crystal; case; functional; remark; result
interstitial C defect in the near-interface region of a SiO2/4H-SiC(11-20) stack; 4.6 Å into the amorphous SiO2 from interface 2, bonded to 1 O + 1 Si at charge +2, bonded to 1 O + 2 Si at charge -2, Fermi level at the VBM of 4H-SiC, against graphite; r²SCAN; "one site in one model; includes a wider rearrangement of the stack; its rebonding leaves an atom further out short of a bond; not converged with the cell's size; not checked against measurements"; formation energy, charge state +2 3.49 eV
SiHCl2 adsorbed on Si-terminated CoSi2(111) precovered with 5.4 Co per nm²; 1.12 nm² cell; optB88-vdW//rev-vdW-DF2; the same calculation in rev-vdW-DF2 missed its lab check on clean surfaces; "E_form (ref. HCl(g), SiH4(g), H2(g)) -3.69 eV; adsorption energy difference from the bare surface (positive if weaker) -1.04 eV"